{"formula": "Sc2HfGaC", "sg": "P4/mmm", "xc": "OFR2", "DOS within ~0.2 eV of E_F [states/eV per atom]": 0.377}
{"formula": "TaNb2Mn", "sg": "Immm", "xc": "r2SCAN meta-GGA", "DOS within ~0.2 eV of E_F [states/eV per atom]": 0.569, "average Fermi velocity [10⁵ m/s]": 5.321}
{"formula": "Cd3Zn2Sn", "sg": "P4/mmm", "xc": "r²SCAN+SOC", "remark": "doubtful", "DOS within ~0.2 eV of E_F [states/eV per atom]": 0.364}
{"formula": "Pt6CuSb", "sg": "Fm-3m", "xc": "vdW-DF-C09", "DOS within ~0.2 eV of E_F [states/eV per atom]": 0.743}